BiSb₅Se₉, 2D slab by DFT-PBEsol (remark: doubtful: the cell and its end members may not have kept one structure) → energy of mixing from Sb2Se3 and Bi2Se3 as such sheets -0.326 meV/atom